DFT results

Calculations on Ca3Ga2 [Immm] with r2SCAN meta-GGA yield an electrons per atom (filled shells, Ga 4s) of 1.5, a band centre from the Fermi level (filled shells, Ga 4s) of -5.94 eV, an electrons per atom (filled shells, Ga 4p) of 3.2 and a band centre from the Fermi level (filled shells, Ga 4p) of -1.43 eV.